1L-SnSe in the SnS-type phase, at +2% biaxial strain, uniform polarization reversal at fixed lattice, s is the path length over all atoms by r2SCAN+rVV10 (remark: not checked against measurements) => polar displacement of the metal atoms along the armchair direction at s = 0.14 Å 0.37 Å, polar displacement of the metal atoms along the armchair direction at s = 0.31 Å 0.26 Å, polar displacement of the metal atoms along the armchair direction at s = 0.51 Å 0.10 Å, polar displacement of the metal atoms along the armchair direction at s = 0.63 Å 0.05 Å, polar displacement of the metal atoms along the armchair direction at s = 0.8 Å 0.00 Å